DFT results

Calculations on an inhibitor layer of diethyl sulfide (bound by Et2S → Et2S*) on a-HfO$_{2}$ slab with 6.7 surface OH per nm² (1.19 nm² cell) with r2SCAN+rVV10 (remark: this method missed its lab check on layers' densities and losses; one patch of a glass that a learned potential made; this layer may not form) yield a saturation density of molecules, until sites are exhausted or further molecules bind over 0.5 eV more weakly than the first of 2.5 molecules per nm².
With ωB97M-V//r2SCAN+rVV10, we obtain for an inhibitor layer of phenol (bound by phenol + OH* → C6H5O* + H2O) on a-SiO$_{2}$ slab with 4.1 surface OH per nm² (1.45 nm² cell) (remark: r2SCAN+rVV10 missed its lab check on layers' densities and losses; one patch of a glass that a learned potential made; the slab has a lower form; this layer may not form) a saturation density of molecules, until sites are exhausted or further molecules bind over 0.7 eV more weakly than the first of 4.1 molecules per nm².
With optB88-vdW//r2SCAN+rVV10, we obtain for an inhibitor layer of FC6H4NH2 (bound by FC6H4NH2 + OH* → C6H5NF* + H2O) on a-Al$_{2}$O$_{3}$ slab with 7.2 surface OH per nm² (1.11 nm² cell) (remark: r2SCAN+rVV10 missed its lab check on layers' densities and losses; one patch of a glass that a learned potential made; the full layer is unfavourable at 200 °C and 100 Pa; the slab has a lower form) a saturation density of molecules, until sites are exhausted or further molecules bind over 0.5 eV more weakly than the first of 3.6 molecules per nm².
Calculations on an inhibitor layer of FC6H4NH2 (bound by FC6H4NH2 → C6H5NF* + ½ H2) on bare Cu(111) (1.48 nm² cell) with rev-vdW-DF2//r2SCAN+rVV10 (remark: r2SCAN+rVV10 missed its lab check on layers' densities and losses; the full layer is unfavourable at 200 °C and 100 Pa) yield a saturation density of molecules, until sites are exhausted or further molecules bind over 0.5 eV more weakly than the first of 5.4 molecules per nm².